MgZnW2O8 (P2) was studied in r2SCAN, where its atomic volume equals 11 A^3/atom.

The (11-20) surface plane of CdAl4As4Se (R3m) (4.0 Å thick layer) was studied in HSE06, where its conduction band minimum below the vacuum level equals 3.3 eV.

The (110) surface of Mn4Fe2PtNi3 (P4mm) (8.1 Å film) was studied in PBEsol (remark: doubtful: the cells may be in different spin or electronic states, so their differences needn't come from the stated change), where its electronic density of states near the Fermi level (within about 0.2 eV) equals 1.004 states/eV per atom and its spin polarization around the Fermi energy equals 16.35 %.

Within HLE16, Ga6Te3SeS2 (Cm) is found to have a CBM effective mass of 0.56 m₀.

A neutral vacancy on the scandium sublattice (4-fold site) in Ba2Sc2O5 (Ima2) (36-atom supercell, referenced to the pure elements) was studied in MACE-MPA-0+D3(BJ) (machine-learned potential), where its formation energy E_f equals 10.4 eV.

Within HSE06, Hf10In3Sb3 (P-62m) is found to have an electronic density of states near the Fermi level (within about 0.4 eV) of 0.457 states/eV per atom.

Selenium-site tellurium in Cu2PSe4 (I-42m) (substitution level 1/20) was studied in PBEsol, where its electronic density of states near the Fermi level (within about 0.4 eV) equals 0.578 states/eV per atom.

Within r2SCAN, carbon-site phosphorus (next to 1 Mo and 3 Si) in WMoSi3C5 (R3m) (substitution level 1/20) is found to have an a of 3.115 Å, a unit-cell parameter c of 41.55 Å, a ⟨d⟩ from the doped site to its 4 NNs of 2.198 Å and a change in cell volume per atom of 2.403 %.